Al₂InN₃ (space group #36) was studied in HSE, where its theoretical E_g equals 3.51 eV.